According to r2SCAN+rVV10, FeCrO2(OH)2 (P21/c) has a mass density of 4.61 g/cm^3, an E_compound − E_competing phases of 20 meV atom⁻¹ and a cohesive energy of 4.81 eV per atom.

At the r2SCAN level, KBaScH6 (potassium barium scandium hydride) (P-6m2) (NM calculation) shows a mass density of 3.09 g/cm^3 and a cohesive energy of 2.82 eV per atom.

At the r2SCAN+U level, Na3Mn2O5 (C2/m) shows a mass density of 4.10 g/cm^3 and an E_compound − E_competing phases of 25 meV atom⁻¹.

At the r2SCAN level, GdPtSi (gadolinium platinum silicide) (P-6m2) shows a mass density of 10.31 g/cm^3, an E_compound − E_competing phases of 34 meV atom⁻¹, a cohesive energy of 5.98 eV per atom and a density of states at the Fermi level of 0.66 per eV per atom.